Simulation summary

With GGA-PBEsol, we obtain for intermetallic VTa (space group Cmmm) a ΔH_f of 0.09 eV/atom.
Calculations on Ge1 Mg2 N4 Si1 (space group Pc) with PET-MAD-S 1.6 (machine-learned potential) yield a ΔH_f of -1.08 eV/atom.
With RPA@r2SCAN, we obtain for CuO (space group P42/mmc) (remark: doubtful: it includes the strain energy of another functional's geometry) a ΔH_f of -0.67 eV/atom. Experimentally, CuO (monoclinic, C2/c) has a formation enthalpy of -157.3 kJ/mol, or -0.8152 eV/atom.
With SCAN+rVV10, we obtain for cadmium gallium selenide (space group P-42m) a ΔH_f of -0.64 eV/atom.
With PET-OMat-S (machine-learned potential), we obtain for lithium cadmium nitride (LiCdN) (space group R3m) a ΔH_f of -0.22 eV/atom.
With HSE, we obtain for intermetallic MgZn8 (space group I4/mmm) a ΔH_f of 0.01 eV/atom.
With BLYP, we obtain for Hf2WC3 (space group P-3m1) a ΔH_f of -0.71 eV/atom.
Calculations on F1 Pr1 S1 (space group P4/nmm) with GGA-PBEsol yield a ΔH_f of -2.98 eV/atom.
With HSE, we obtain for yttrium aluminum nitride (Y3AlN) (space group Pm-3m) (remark: doubtful: it includes the strain energy of another functional's geometry) a ΔH_f of -1.06 eV/atom.
With SevenNet-l3i5 (machine-learned potential), we obtain for Hg6 S5 Se1 (space group C2/m) a ΔH_f of 0.02 eV/atom.
With DFT-LDA, we obtain for C1 N4 Nb3 Ti2 (space group P-6m2) (remark: doubtful: it includes the strain energy of another functional's geometry) a ΔH_f of -1.54 eV/atom.
With mBEEF, we obtain for KTaF6 (space group P42/mcm) a ΔH_f of -3.44 eV/atom.
With HSE, we obtain for HgAuBi2As2 (space group Pm) a ΔH_f of 0.09 eV/atom.
Calculations on Hg7 S3 Te4 (space group Imm2) with MACE-MPA-0 (machine-learned potential) yield a ΔH_f of -0.14 eV/atom.
With optB88-vdW, we obtain for Cu1 In1 S1 Se1 (space group I2_12_12_1) a ΔH_f of -0.52 eV/atom.
With PBEsol+D3, we obtain for intermetallic Sr2AuBi (space group Fm-3m) a ΔH_f of -0.89 eV/atom.
Calculations on tungsten trisulfide (space group Pmma) with HSE (remark: doubtful: it relaxed to a cell whose proportions differ from the given one's by over 8%) yield a ΔH_f of -0.06 eV/atom.
With DFT-LDA, we obtain for Ge1 O8 W3 (space group Immm) (remark: doubtful: it includes the strain energy of another functional's geometry) a ΔH_f of -2.14 eV/atom.
Calculations on Cd2 Mg2 S1 Se3 (space group Amm2) with HSE yield a ΔH_f of -1.10 eV/atom.
Calculations on magnesium cadmium zinc sulfide (MgCdZnS3) (space group Imm2) with GGA-PBEsol yield a ΔH_f of -0.95 eV/atom.
Calculations on rubidium lithium sulfide (RbLiS) (space group P-6m2) with SCAN+rVV10 yield a ΔH_f of -1.39 eV/atom.
Calculations on strontium beryllium phosphide (SrBe2P2) (space group P-3m1) with PET-OMAD-S+D3(BJ) (machine-learned potential) yield a ΔH_f of -0.73 eV/atom.
Calculations on Al3GaC2O2 (space group Fmm2) with HSE yield a ΔH_f of -1.17 eV/atom.
Calculations on H1 Te1 Y1 (space group P6_3/mmc) with GGA-PBEsol yield a ΔH_f of -1.20 eV/atom.
Calculations on LaAlSn2 (space group P-3m1) with PET-MAD-S 1.6 (machine-learned potential) yield a ΔH_f of -0.47 eV/atom.
Calculations on intermetallic TaNb2MoCo2 (space group Fmm2) with r2SCAN+rVV10 yield a ΔH_f of -0.09 eV/atom.
Calculations on titanium molybdenum silicide (Ti2MoSi) (space group Ama2) with r²SCAN yield a ΔH_f of -0.50 eV/atom.
Calculations on sodium lithium strontium phosphide (Na2Li2SrP2) (space group R-3m) with GGA-PBEsol yield a ΔH_f of -0.69 eV/atom.
With HSE, we obtain for Ag2 Au1 Te4 Ti1 Tl1 (space group P-42m) a ΔH_f of -0.41 eV/atom.
With vdW-DF2, we obtain for BaAgP (space group I41md) a ΔH_f of -0.79 eV/atom.
Calculations on zirconium niobium arsenide (ZrNbAs2) (space group P-6m2) with r2SCAN+rVV10 yield a ΔH_f of -0.94 eV/atom.
Calculations on Hf1 Se2 Ta1 Te2 (space group P2/m) with rVV10 yield a ΔH_f of -0.73 eV/atom.